orthorhombic MgCu2O3 (space group Pmmn, orthorhombic), Ga incorporated on the Mg sublattice (Ga_Mg), 1/8 substitution
functional: r2SCAN meta-GGA
unit-cell edge length a: 4.036 Å
unit-cell edge length b: 9.376 Å
length of lattice vector c: 3.156 Å
⟨d⟩ from the doped site to its 6 NNs: 2.017 Å
atomic volume change ΔΩ/Ω0: -0.055 %

orthorhombic CaY2Se4 (110) (space group Imma, orthorhombic), thickness t = 14.5 Å
functional: DFT-LDA
EA: 4.09 eV

AgZnPO4 (space group I-4), (100) surface, 7.7 Å film
functional: PBEsol+U
remark: doubtful: it includes the strain energy of another functional's geometry
surface energy σ: 0.57 J/m²

monoclinic K2Ti2O5 (010) (space group C2/m, monoclinic), thickness t = 3.8 Å
functional: r2SCAN meta-GGA
EA: 0.93 eV